{"compound": "GaAlSb2", "space_group": "P-4m2, tetragonal", "system": "Na_Ga defect, an ordered alloy", "method": "DD-RSH-CAM", "distance from the Na atom to its nearest neighbour, Sb (charge 0) [Å]": 2.87, "displacement of the Na atom from the lattice site (charge 0) [Å]": 0.48, "distance from the Na atom to its nearest neighbour, Sb (charge -1) [Å]": 2.85, "displacement of the Na atom from the lattice site (charge -1) [Å]": 0.45, "distance from the Na atom to its nearest neighbour, Sb (charge -2) [Å]": 2.80, "displacement of the Na atom from the lattice site (charge -2) [Å]": 0.05}